Simulation summary

A (110)-oriented surface of Ti2TaGe (P4/mmm) (slab thickness = 9.4 Å) was studied in HSE12+SOC, where its work function equals 4.6 eV.
Within DFT (PBEsol), a film, in (001) orientation, of CoCr2Te4 (ca. 12 Å thick, in the ordered crystal's own setting, outermost Te sites occupied by S) is found to have a work function of 4.8 eV.
Within AM05, a (100)-oriented surface of Fe3Pt4Ni2 (C2/m) (slab thickness = 3.9 Å) is found to have a work function of 4.2 eV.
A (100)-oriented surface of V7Cr (I4/mmm) (slab thickness = 10.4 Å) was studied in DFT (PBEsol), where its work function equals 4.9 eV.
Within DFT (PBEsol), a (10-10)-oriented surface of PrCd2 (P6/mmm) (slab thickness = 8.8 Å) is found to have a work function of 4.2 eV.
A (100)-oriented surface of BaPdGe3 (I4mm) (slab thickness = 6.8 Å) was studied in r2SCAN+SOC, where its work function equals 3.6 eV.
Within r2SCAN+SOC, a (010)-oriented surface of NbMo4 (Fmmm) (slab thickness = 9.0 Å) is found to have a work function of 4.5 eV.
Within MS-B86bl, the (010) surface of Ag3BiTe4 (Pmn21) (15.5 Å film) is found to have a work function of 4.8 eV.
A film, in (0001) orientation, of aluminum (Al) (ca. 14 Å thick, outermost aluminum exchanged for titanium) was studied in DFT (r2SCAN) (remark: doubtful), where its work function equals 4.3 eV.
A (0001)-oriented surface of V4W (R-3m) (slab thickness = 13.0 Å) was studied in r2SCAN+SOC, where its work function equals 3.9 eV.
The point defect Sb_Te (site 2 of 4) in a sheet of TaMoTe4 (1 in every 24 substituted) was studied in DFT (LDA) (remark: doubtful), where its work function equals 5.1 eV.
A (110)-oriented surface of TiCoNiCu (P4mm) (slab thickness = 6.3 Å) was studied in AM05, where its work function equals 4.3 eV.
Within DFT (r2SCAN), a (11-20)-oriented surface of Nb2WMoC4 (P3m1) (slab thickness = 4.4 Å) is found to have a work function of 4.1 eV.
Within rVV10, a film, in (10-10) orientation, of Sc3RuPt2 (thickness ≈ 12 Å, indexed as {211} in the underlying cubic cell) is found to have a work function of 3.8 eV.
Within r2SCAN+D3(BJ), a freestanding sheet of ordered Zr0.5Ti0.5Te2 (C2/m) (2L) (remark: doubtful) is found to have a work function of 5.0 eV.
A (110)-oriented surface of Sc2HfIn (P4/mmm) (slab thickness = 6.9 Å) was studied in mBEEF, where its work function equals 3.8 eV.